r2SCAN meta-GGA run on Si at the coincidence interface of Rh(111) with Al-terminated α-Al2O3(0001), one solute atom per 0.75 nm², matched at 3:1 surface cells, rotated by 30°, Al2O3 strained by -2.2% and -2.2% (remark: this method missed its lab check; an idealized interface, with no sites tried inside the Al2O3; the cell's two interfaces act on each other across the thin layer; the host has moments that may be an artifact) finished: ΔW_sep per solute atom (Rice-Wang), solute on the Rh fracture surface, negative for embrittlement = -0.14 eV, W_sep(segregated) − W_sep(clean), solute on the Rh free surface = -0.03 J/m^2
RPBE ΔSCF on r²SCAN+rVV10 geometries run on adsorbate-free cubic-phase TaN(100) with structural distortion, Si atom (bonded to N of the surface) of reacted SiCl4 (split into Si (on N) and 4 × Cl (on Ta)), coverage 0.65 × 10¹⁴ cm⁻² (remark: not checked against measurements; the thin slab distorts; the surface is metastable, as it has a lower form; the slab is probably too thin, so it may be 0.4 eV off; other products may be lower) finished: XPS chemical shift of Si 2p3/2 vs. Si bonded to 4 Cl in SiCl4(g) (adsorbate-free surface work function added) = -5.50 eV
harmonic transition-state theory on RPBE//rev-vdW-DF2 run on *CH3NH2 → *CH3NH + *H on NiSi2(111) (Si-terminated) finished: log10 of the forward rate constant in s⁻¹ at 200 °C = 3.9, log10 of the forward rate constant in s⁻¹ at 300 °C = 5.4, log10 of the forward rate constant in s⁻¹ at 400 °C = 6.5, log10 of the reverse rate coefficient in s⁻¹ per surface site at 300 °C, for unit coverages of the reacting species = 2.2, base-10 logarithm of the reactive sticking coefficient at 300 °C = -7.5
rev-vdW-DF2 run on a parallel bilayer of GaS in AbbA BccB stacking, sites lettered from the bottom, anions in capitals, in an applied vertical field D/ε0, positive upward, atoms held fixed (remark: not checked against measurements) finished: clamped-ion out-of-plane polarizability per unit area over ε_0 (derivative of the potential step with respect to the field) = 12.77 Å
PBEsol on HSE06 geometries run on alpha-quartz silicon dioxide, P(Si), charge 0, spin 1/2, about C2 symmetry, nucleus: Si with 4 O at 1.61 to 1.62 Å, 3.02 Å from the atom with the most spin, mean of 2 alike (remark: this charge is never the stable one) finished: Voronoi atomic spin population ρ = 0.005 electrons
ωB97M-V//ωB97X-D3(BJ) run on the gas-phase dissociative electron attachment e⁻ + Ta(NtBu) → Ta + NtBu⁻ (remark: not checked against measurements; unsure, as CCSD(T) disagrees; an atom's spin-orbit lowering may be too small) finished: Eth (thermochemical, 0 K) = 5.23 eV
rev-vdW-DF2 run on bilayer of α-In2Se3-type In2S3 (fourfold side down) in AbBcA CaAbC stacking, atomic planes listed from the bottom, A/B/C for anions and a/b/c for cations (remark: not checked against measurements; rough, as the gap is nearly or fully closed; a layer's own planes slip at some shifts, so it may keep its form only by symmetry) finished: electrostatic potential difference (vacuum above minus vacuum below) = -2557.2 mV, interlayer shear frequency ωS in the rigid-layer model = 13.8 cm⁻¹, rigid-layer breathing mode frequency = 25.8 cm⁻¹
r²SCAN+rVV10 run on Ru_2 on TiN(111):O, with O in all sites of the next N layer, lowest-energy flat-lying configuration (remark: its magnetic state differs between methods; an idealized termination) finished: shortest Ru-Ru distance in the cluster = 2.21 Å, d_min(O_surf) = 2.07 Å, Bader charge transfer from the cluster to the support (positive when the cluster loses electrons) = 1.08 e, Σm_Hirshfeld over the cluster atoms (spin only) = 4.3 μ_B, E_adh, frozen free-cluster reference (positive = bound) = 2.65 eV
HSE06 ΔSCF on r²SCAN geometries run on amorphous In-Ga-Zn oxide (In:Ga:Zn = 1:2:1), In atom (with a share of the trapped electrons; neighbours O at 2.09, 2.18, 2.24, 2.33 and 2.39 Å; nearest metal Ga at 2.59 Å; 1.96 Å from the defect) at an O vacancy (charge 0; the missing O was bonded to 1 In, 1 Ga and 1 Zn; nearest metals Ga at 1.6 Å, Zn at 1.8 Å, In at 2.0 Å, Zn at 3.4 Å and Ga at 3.5 Å) (remark: not checked against measurements; a learned potential made the glass) finished: In 3d XPS binding energy shift vs. the mean over In atoms in the defect-free film = -0.16 eV
HSE06 on r²SCAN geometries run on amorphous Ga-Zn oxide (Ga:Zn = 1:5), O atom (bonded to 3 Zn; 3.19 Å from the defect) at an O vacancy holding one H (charge -1; as H on metal; the missing O was bonded to 4 Zn; nearest metals Zn at 1.7 Å, Zn at 2.1 Å, Zn at 2.2 Å, Zn at 2.7 Å and Ga at 3.1 Å) (remark: such values missed their lab check; a learned potential made the glass; it may ionize in a larger cell; metals trap two of the electrons, and in HSE06 such forms are almost never as stable as charge +1) finished: ¹⁷O C_Q = 4.48 MHz
transition-state theory with Eckart tunneling on r²SCAN-D4//ωB97X-D3(BJ) run on the gas-phase silylation ZrCl4 + SiH4 → Zr(SiH3)Cl3 + HCl (remark: not checked against measurements) finished: base-10 logarithm of the limiting high-pressure rate constant k∞ in cm³ molecule⁻¹ s⁻¹ at 100 °C = -38.5, base-10 logarithm of the limiting high-pressure rate constant k∞ in cm³ molecule⁻¹ s⁻¹ at 200 °C = -32.9, base-10 logarithm of the limiting high-pressure rate constant k∞ in cm³ molecule⁻¹ s⁻¹ at 300 °C = -29.2, base-10 logarithm of the limiting high-pressure rate constant k∞ in cm³ molecule⁻¹ s⁻¹ at 400 °C = -26.5
DFT (PBEsol) run on Σ83 coincidence site lattice (735)[11-2] symmetric tilt boundary in fcc Cu (remark: the same calculation in r2SCAN missed its lab check) finished: grain boundary energy = 1.043 J/m^2
ωB97M-V//r²SCAN+rVV10 run on amorphous InGaZnO4 with 6.9×10¹⁴ OH/cm², reaction O-Ti(OiPr)3* + H2O → O-Ti(OH)(OiPr)2* + iPrOH (co-reactant's ligand exchange; following O-H* + Ti(OiPr)4 → O-Ti(OiPr)3* + iPrOH; the grafted Ti is bonded to one O and one OH of the surface), periodic surface cell, 1.16 nm² (remark: not checked against measurements; one patch of a glass that a learned potential made) finished: adsorption energy prior to reaction, negative for binding = -0.93 eV, reaction energy ΔE, separated reactants → separated products = 0.14 eV, reaction energy for the lowest-energy site found, between separated reactants and separated products = 0.08 eV, energy of reaction from isolated reactants to adsorbed products, before any product desorbs = -0.41 eV, desorption energy of the gas-phase product = 0.56 eV
r²SCAN+rVV10 run on freestanding Hf0.5Zr0.5O2 membrane with (010) faces and 6 cation layers, derived from the polar oIII polymorph (Pca2_1), polarization along the c axis, alternating Hf/Zr layers, coverage of 2 HF per 27 Å² on each surface (remark: not checked against measurements) finished: interlayer spacing between cation layers 1 and 2 (numbered from the surface, averaged over both faces) = 2.313 Å, interlayer spacing between cation layers 2 and 3 (numbered from the surface, averaged over both faces) = 2.697 Å, interlayer spacing between cation layers 3 and 4 (numbered from the surface, averaged over both faces) = 2.337 Å
harmonic transition-state theory on optB88-vdW//rev-vdW-DF2 run on the reaction AlCpI2* → AlI2* + (Cp)* on Al/Rh-terminated RhAl(110) (remark: the same calculation in rev-vdW-DF2 missed its lab check on barriers; a pose with a barely broken bond is lower; close to its periodic image, so may depend on the cell's size; the barrier may be far too high, as the path may not begin at the reactant's lowest pose; only an estimate, as no saddle converged) finished: log10 of the reverse rate coefficient in s⁻¹ per surface site at 300 °C, for unit coverages of the reacting species = 3.8
r²SCAN + T-matrix and Boltzmann transport run on GaN (gallium(III) nitride), Bi(Ga), isotropic average, with 1e20 neutral defects per cm³ (remark: this method missed its lab check) finished: lattice thermal conductivity κL at 300 K in the mass-only approximation for defect scattering = 105 W/(m·K), lattice thermal conductivity at 300 K with defect scattering from force-constant changes only = 105 W/(m·K)
r²SCAN-D4//ωB97X-D3(BJ) run on gas-phase dissociative ionization e⁻ + TaMe4 → TaMe3 + CH3⁺ + 2 e⁻ (remark: not checked against measurements; a structure keeps a stray imaginary mode; a ground state's spin is unsure) finished: Eth (thermochemical, 0 K) = 13.06 eV
DFT (PBEsol) run on one adsorbed Ir atom on an Ti(0001) substrate (remark: the program warned about an electronic state) finished: nearest-neighbor Ti distance at the lowest-energy site = 2.34 Å, Δz from the clean surface's topmost atom, at the most stable binding site = 1.61 Å, adatom local spin magnetic moment, magnitude, by Hirshfeld analysis at the energetically most favourable site = 0.00 μ_B
PBE0-D3(BJ)//ωB97X-D3(BJ) run on gas-phase reaction WF6 + SiF(OH)(OSiH3)2 → W(OSiF(OSiH3)2)F5 + HF, second reactant: a molecular model of a silanol beside a fluoride; surface modeled: silica (remark: not checked against measurements) finished: activation enthalpy at 298 K relative to the separated reactants on the singlet surface = 55.0 kJ/mol
r²SCAN on HSE06 geometries run on β-gallium(III) oxide, H(i)–V(Ga), charge -1, spin 1/2, on the Ga site with 4 O at a mean 1.84 Å, about Cs symmetry, nucleus: Ga with 4 O at 1.82 to 1.86 Å, 4.27 Å from the atom with the most spin (remark: the isotropic part lacks core polarization; in a test radical the isotropic part was over 25% off the all-electron value) finished: A_iso(⁶⁹Ga) = -5.83 MHz, Ga-69 dipolar hyperfine constant A_dip (A∥ = A_iso + 2A_dip) = 0.43 MHz
r²SCAN+rVV10 run on 3R-molybdenum disulphide, N(i) finished: Bader charge of the N atom in charge state +1 = -1.43 e, Bader charge of the N atom in charge state 0 = -1.40 e, Bader charge of the N atom in charge state -1 = -1.36 e
LDA on r²SCAN+rVV10 geometries run on a free-standing (001) film of 3 cation layers cut from polar orthorhombic (Pca21) ZrO2, polar axis c, with 1 × (OH⁻ added on the positive face and H⁺ added on the negative face) per 27 Å² cell (remark: not checked against measurements; rough, as the bare film leaves this phase) finished: total-energy change per pair of compensating surface charges, relative to the bare film, with H2O consumed (negative if favored) = -1.466 eV
transition-state theory on HSE06-D3(BJ)//r²SCAN+rVV10 run on β-Si3N4(0001) slab with surface densities of 6.0 nm⁻² for Cl and 6.0 nm⁻² for NH, reaction Cl* + BuSH → SBu* + HCl (BuSH = butanethiol), 1.50 nm² slab cell, gas phase at 10 Pa (remark: r2SCAN+rVV10 missed its lab check on sticking probabilities) finished: log10 of the net turnover frequency in s⁻¹ at 150 °C, neglecting competing reactions = -20.8, log10 of the net turnover frequency in s⁻¹ at 250 °C, neglecting competing reactions = -17.1, log10 of the net turnover frequency in s⁻¹ at 350 °C, neglecting competing reactions = -14.6, log10 of the net turnover frequency in s⁻¹ at 450 °C, neglecting competing reactions = -12.8
r²SCAN+rVV10 run on polar orthorhombic (Pca21) ZrO2 with Er on 6.25% of the cation sites and compensating vacancies on 1.56% of the O sites, (111) film at +2% biaxial strain, one quasi-random Zr30Er2O63 cell, single domain, axis 1 the long one and 3 along the polarization as counted from fluorite (remark: not checked against measurements) finished: stiffness coefficient C44 = 74 GPa, stiffness coefficient C55 = 53 GPa, stiffness coefficient C66 = 89 GPa